BiInMn2O6 [R3], Sb substituting for Bi, 1 in 4 by r2SCAN-L (remark: doubtful: it includes the strain energy of another functional's geometry) => ΔE_sub 1.2 eV
CsRb2Ag3Bi2 [R-3m] by r²SCAN => formation energy from the elements -0.4 eV atom⁻¹
Hf3CrAl3Ge2 [P31m], neutral Al vacancy defect, 27-atom simulation cell by vdW-DF-cx => electronic density of states near the Fermi level (within about 0.4 eV) 0.588 states/eV per atom, spin polarization ratio near the Fermi energy -14.22 %, total magnetization of the cell 1.555 μ_B, maximum site-projected spin moment 0.896 μ_B
Sn2GeSi3N8 [R3m], Sb dopant on a Sn site (4-fold site), 1 in every 4 substituted by GGA-PBEsol => ΔE_sub 2.0 eV
Pd2Ni [I4/mmm], (001) slab, 21.8 Å thick film by GGA-PBEsol => net magnetic moment μ 0.5 μB/atom
SrCaIn2Al2TeSe7 [P1] by HSE => mixing enthalpy with respect to P422 SrCaIn2Al2Te8 and P422 SrCaIn2Al2Se8 7.984 meV/atom
HfTiSnS6, sheet by HISS+SOC => electron affinity 5.6 eV
Y6CoBr10 [P-1], (010) surface, 8.0 Å film by r2SCAN+rVV10 (remark: doubtful: it includes the strain energy of another functional's geometry) => specific surface energy 0.2 J m-2
LiCrSe2 [R-3m], (11-20) slab, 3.7 Å thick film by PBEsol+DMFT => calculated bandgap 0.0 eV
Mn2Fe3Co [P3m1], Zn dopant on a Co site, 1 in every 6 substituted by HSE => electronic density of states near the Fermi level (within about 0.4 eV) 0.250 states/eV per atom, spin polarization ratio near the Fermi energy -29.25 %, total magnetization of the cell 101.2 μ_B, maximum site-projected spin moment 3.583 μ_B
BaBiCuS3 [Cmcm] by HSE => calculated bandgap 2.3 eV
BaLaBi [I4/mmm], (100) slab, 9.9 Å thick film by r²SCAN => mean distance to the closest neighbouring atom 3.402 Å, extent of the slab's atomic coordinates along the surface normal 7.888 Å, shortest interatomic distance d_min 3.219 Å
Ta2NiGe [P21/m], (001) slab, 13.1 Å thick film by r²SCAN => workfunction 3.9 eV
CoCuIn3 [P3m1], (11-20) slab, 8.8 Å thick film by r²SCAN => workfunction 4.4 eV
LaPt4Zn6 [P-6m2], Ag dopant on a Zn site (11-fold site), 1 in every 18 substituted by r²SCAN => ΔE_sub 0.9 eV
TaIr3 [R-3m], (0001) slab, 17.8 Å thick film by MS1 (remark: doubtful: it includes the strain energy of another functional's geometry) => specific surface energy 3.0 J m-2
ordered Zr0.8Ti0.2C [I4/mmm], (110) slab, 4.6 Å thick film by GGA-PBEsol => specific surface energy 1.8 J m-2
Hf2ZrRhAu2Al3 [Amm2] by r²SCAN => a 4.104 Å, unit-cell edge length b 11.67 Å, cell parameter along the c axis 6.698 Å
Al4AsSb3 [I-42m], neutral Al vacancy (site 2 of 2), 32-atom cell, from the pure elements by r²SCAN => energy of formation 3.2 eV
ordered Hf0.75Ti0.25S2 [R-3m] by HSE06+D3 => a 7.129 Å, cell parameter along the c axis 18.30 Å, density 5.195 g/cm^3, mean distance to the closest neighbouring atom 2.473 Å, mean spacing of neighbouring layers 6.099 Å
ordered Hf0.125Zr0.875N [C2/m], C dopant on a N site (site 4 of 4), 1 in every 24 substituted by r²SCAN => a 5.612 Å, unit-cell edge length b 3.240 Å, cell parameter along the c axis 21.27 Å, average of the 6 shortest interatomic distances from the doping site 2.268 Å, relative change in volume per atom 0.338 %
HfTa4Si3 [I4/mcm] by PET-OMat-S (machine-learned potential) => bulk elastic modulus 191 GPa
Cs2Ag2ZrS3Se [P1] by r²SCAN => calculated largest Eg near the Fermi energy 2.478 eV, calculated electronic gap between occupied and empty levels 2.478 eV
double perovskite Ba2YMoO6, (110) slab, 5.9 Å thick film by LDA => electronic density of states near the Fermi level (within about 0.2 eV) 0.593 states/eV per atom